Simulation summary

r²SCAN run on interstitial O in a stack of monoclinic HfO2(010) between TiN(001) electrodes with 3.7 more O per nm², 10.4 Å from the electrode's outer plane at interface 1, in the monoclinic HfO2, 9.4×10¹³ per cm² (remark: one site in one model; the defect moves or rebonds away from this site; a lone defect's would differ; only one void was searched; not checked against measurements) finished: defect formation energy at the electrode Fermi level, referenced to O2 molecules = -0.84 eV